We ran SOGGA11 on CdAt<sub>2</sub> [P-3m1, no. 164] and found that its calculated band gap is 2.54 eV. When Ti2RhC [P63/mmc] is calculated with HSEsol+SOC, the density of states within about 0.2 eV of the Fermi level is 0.344 states/eV per atom. When Li<sub>2</sub>MgGa [Fm-3m, no. 225] is calculated with BEEF-vdW, the volume is 16.7 Å³ per atom. We ran r2SCAN on Sr<sub>2</sub>AuSb [Fm-3m, no. 225] and found that its lowest optical phonon at the zone centre (negative if imaginary) is 44.84 cm⁻¹, its mean lattice thermal conductivity at 300 K is 0.882 W/(m K) and its mean lattice thermal conductivity at 300 K with a single isotope of each element is 0.883 W/(m K). We ran r2SCAN on quaternary Heusler MnCoNiSn (+0.5% biaxial strain in the (001) plane) and found that its lowest optical phonon at the zone centre (negative if imaginary) is 191.4 cm⁻¹. When Ta<sub>2</sub>WO<sub>8</sub> [Cm, no. 8] (+2.25% biaxial strain in the (001) plane) is calculated with r2SCAN, the lowest optical phonon at the zone centre (negative if imaginary) is -310.2 cm⁻¹. We ran HSE06 on VAg<sub>3</sub> [Pm-3m, no. 221] (on the lattice of VPd3) (remark: without LO-TO splitting) and found that its highest zone-center phonon is 258 cm⁻¹. We ran PBEsol on tetragonal lanthanum fluoride selenide and found that its hole mass (harmonic mean over directions) is 0.455 m_e, its shear modulus (Hill average) is 42.49 GPa, its Young's modulus (Hill average) is 110.3 GPa, its elastic constant C11 is 145.9 GPa and its elastic constant C12 is 65.36 GPa.